First-principles data

compound; space group; case; functional; remark; formation energy per atom [eV atom⁻¹]; experiment
LaLuAl2O6; Pmma, #51; Pmma-ordered, unlike-pair fraction 33%; MACE-MPA-0 (machine-learned potential); -; -3.44; -
cubic lead hafnate; Pm-3m, #221; -; r²SCAN; doubtful: it includes the strain energy of another functional's geometry; -2.71; -
Hf3VS8; P2/m, #10; -; LDA; doubtful: it includes the strain energy of another functional's geometry; -1.47; -
MnCo2Ni; Pmm2; -; GGA-PBE; -; 0.05; -
BaHfAu4Al4; P4mm, #99; -; GGA-PBE; -; -0.47; -
PZO; I4/m, #87; -; MS2; doubtful: it includes the strain energy of another functional's geometry; -2.58; -
silver sulphide; Pn-3m, #224; -; PET-OMAD-S (machine-learned potential); -; 0.04; Ag2S (acanthite, P21/c): formation enthalpy = -32.6 kJ/mol (298.15 K)
LiNbBr6; R-3, #148; -; GGA-PBE; -; -1.24; -